Computed values

r²SCAN+rVV10 gives an unsupported 6-cation-layer (100) slab cleaved from ferroelectric o-HfO2 (Pca21) (polar axis [001], NH3-covered surfaces (2 NH3/25 Å² each)) (remark: not checked against measurements; it may have no barrier to the lower form; sensitive to the arrangement of H; only metastable; the k-mesh can miss a band edge) an IP (average of both sides) of 4.24 eV, a χ (mean of both faces) of 0.61 eV and a calculated energy band gap (counting any surface states) of 3.63 eV. one-shot HSE06 on r²SCAN+rVV10 orbitals and geometries predicts that an unsupported 2-cation-layer (010) slab cleaved from ferroelectric o-Hf0.5Zr0.5O2 (Pca21) (polar axis: c, ordering: alternate Hf and Zr planes, adsorbates: none) (remark: not checked against measurements; the film left that phase as it relaxed, and what it became depends on the search; the k-mesh can miss a band edge) has an IP (average of both sides) of 8.43 eV, a χ (mean of both faces) of 3.28 eV and a calculated energy band gap (counting any surface states) of 5.15 eV.